Computed values

Calculations on CoSc(BO$_3$)$_2$ [R-3] with r2SCAN, quasi-harmonic to first order yield a mean linear thermal expansion at 300 K by r2SCAN of 4.8 10⁻⁶/K, a mean linear thermal expansion from 300 to 1000 K by r2SCAN of 6.4 10⁻⁶/K, a mean Grüneisen parameter at 300 K by r2SCAN of 0.99 and a thermal pressure coefficient at 300 K by r2SCAN of 2.74 MPa/K.

With r2SCAN meta-GGA, we obtain for CuGaSi$_2$As$_4$(1 0 0) [Pc] (remark: may be polar) a surface energy of 0.73 J/m2.